Simulation summary

Bi3SbTe6 (R-3m), Sn-for-Te substitution (Sn_Te), an ordered alloy, on the 6c site with 3 Bi neighbours at a mean 3.07 Å by r2SCAN+rVV10 → Sn–Te nearest-neighbour bond length for charge +4 2.94 angstrom, tin displacement from the lattice site in the +4 charge state 1.23 angstrom, Sn–Te nearest-neighbour bond length for charge 0 2.98 angstrom, tin displacement from the lattice site in the 0 charge state 0.75 angstrom